Computed values

As for Si in plane 5 (site 1, with 4 Si as neighbours) at a contact of amorphous Ti0.50Si0.50 on Si, sample 14
functional: r2SCAN
ΔV on dopant incorporation: 1.93 Å3
residual energy after dopant removal: 0.00053 eV
absolute value of the volume change that persists after the dopant is removed: 0.12 Å3

O/Ir(111) adsorption system
functional: HSE06 (our DFT code, free layers: 2, layers: 4, spin orbit: False)
remark: may be unconverged
Δφ(θ = 1/4 ML): 0.23 eV

Cu Σ5(310) GB with two C interstitials (sites 1 and 2)
functional: r2SCAN
segregation energy per defect: -0.53 eV
grain boundary energy: 0.13 J/m^2
excess free volume: 0.632 Å

sulfur atom replacing silicon at film site 8, with 5 titanium and 3 silicon neighbours, in wide sample 9 of an amorphous Ti₀.₅₀Si₀.₅₀ contact to silicon
functional: a tunnelling model on HSE06 with spin–orbit coupling
decimal logarithm of the specific contact resistivity in ohm cm²: -8.98

Σ5 twist (100) grain boundary in Mo, second form, with S in hole 2
functional: r2SCAN
segregation energy per defect: -2.78 eV
grain boundary energy: 1.68 J/m^2
excess free volume: 0.561 Å
specific resistance γ_R: 1.354 fΩ m²

-4.9%-strained Re(1 ML)/Pd(111) surface with adsorbed oxygen
functional: the mean of r²SCAN and BEEF-vdW
E_ads(O) at 1/4 ML: -3.19 eV
adsorption energy of oxygen on increasing the coverage from 1/4 to 1/2 ML: -3.00 eV
ΔE_ads(O, 1/2 → 1 ML): -2.68 eV
Δφ(θ = 1/4 ML): 0.03 eV
ν_⊥(O) at 1/4 ML: 569 cm-1
energy cost of switching the first and second atomic layers with O on the surface: 0.70 eV per atom

O/Fe(110) system at an applied strain of +2%
functional: the mean of r²SCAN and BEEF-vdW
E_ads(O) at 1/4 ML: -3.45 eV
adsorption energy of oxygen on increasing the coverage from 1/4 to 1/2 ML: -2.37 eV
ΔE_ads(O, 1/2 → 1 ML): -1.43 eV
Δφ(θ = 1/4 ML): 0.56 eV
ν_⊥(O) at 1/4 ML: 465 cm-1
energy cost of switching the first and second atomic layers with O on the surface: 0.00 eV per atom

C-segregated Σ11(332) GB of Rh (2× cell, interstitial position 1)
functional: r²SCAN (our DFT code, on a learned potential's structure, mesh ang: 32)
segregation energy per defect: -0.43 eV

O on Mo(110) exposed to 30 L O₂ at 200 K
functional: the mean of r²SCAN and BEEF-vdW
adsorption energy of the last O atoms added: -3.22 eV
mean E_ad of atomic oxygen: -3.78 eV

a (10-13) grain boundary in Ru with C in hole 1 and O in hole 2 and C in hole 3
functional: LDA (VASP, on a learned potential's structure, mesh ang: 32)
segregation energy per defect: -0.84 eV

Σ7(123) rhodium grain boundary containing an interstitial oxygen impurity at site 2
functional: r²SCAN (our DFT code, on a learned potential's structure, coarse mesh)
segregation energy per defect: -0.84 eV

silicon jump from O to O past the Ir-substituted Si⁴⁺ site in model D of the Si(110)–SiO₂ interface (Si–O–Si bond angles 158° and 144° around site 29)
functional: HSE06 (CP2K, on relaxed structures, arrangements: 3, mesh: 1, relaxer: hse06)
energy difference for the hop (final minus initial): -1.00 eV

O₂ on 1/2 ML O/Nb(110)
functional: the mean of r²SCAN and BEEF-vdW
O₂ dissociation barrier height: 0.00 eV
reaction energy for dissociative O₂ adsorption: -8.25 eV
electron work function prior to the arrival of O₂: 5.01 eV

P for Si in plane 5 (site 1, with 4 Si as neighbours) at a contact of amorphous Ti0.33Si0.67 on Si, sample 1
functional: r²SCAN (VASP, relaxed, k points: 4)
E_seg (bulk → site): -0.38 eV
change in electron Schottky barrier height: -0.988 eV
ΔV on dopant incorporation: -1.53 Å3

O hopping along Si³⁺-O-Si³⁺ at a Si(111)/SiO2 interface, model E (across 12: Si-O-Si 128°)
functional: HSE06
formation energy with the atom's chemical potential taken in crystalline Si: 4.20 eV
energy difference for the hop (final minus initial): 0.000 eV
E_mig: 1.10 eV

oxygen on Ni(111) at -4.5% strain
functional: BEEF-vdW (VASP, free layers: 4, k points: 12, layers: 7)
E_ads(O) at 1/4 ML: -1.95 eV
adsorption energy of oxygen on increasing the coverage from 1/4 to 1/2 ML: -0.63 eV